First-principles data

AlH(CH$_{3}$)$_{2}$ on Al/Sc-terminated Al$_{3}$Sc(111) with 8.6 preadsorbed CH$_{3}$ per nm², slab cell with a surface area of 1.16 nm² | optB88-vdW//rev-vdW-DF2 (remark: a rough estimate, and no saddle; the path's top lies elsewhere) | energy to press the molecule through the layer, relative to the gas: 0.50 eV
SiH$_{3}$Cl on Si-terminated NbSi$_{2}$(10$\bar{1}$2) with 6.5 Br atoms per nm² preadsorbed, slab cell with a surface area of 1.53 nm² | RPBE//rev-vdW-DF2 (remark: a rough estimate, and no saddle; the path's top lies elsewhere) | energy to press the molecule through the layer, relative to the gas: 1.57 eV
Al(CH$_{3}$)$_{2}$Cl adsorbed on the CH$_{3}$-precovered Al-terminated RuAl(100) surface (6.5 CH$_{3}$/nm²), slab cell with a surface area of 1.07 nm² | RPBE//rev-vdW-DF2 (remark: a rough estimate, and no saddle) | energy to press the molecule through the layer, relative to the gas: 0.95 eV